formula; case; functional; length of the new Si-Si bond in the product [Å]; length of the new H-Si bond in the product [Å]
H–Si(110) (every top-layer Si singly H-terminated); reaction Si2H6 → SiH2(SiH3)* + H* (opening one of the surface's Si-Si bonds), supercell area of 1.25 nm²; r²SCAN+rVV10; 2.36; 1.49